Computed values

Formula, Symmetry, Case, Method, Remark, "Dissolution energy of Ni, referenced to bulk Ni [eV]"
TaN, No. 189, Ni_{i}, PBEsol on r²SCAN geometries, not checked against measurements; may not be converged with the cell's size, 5.61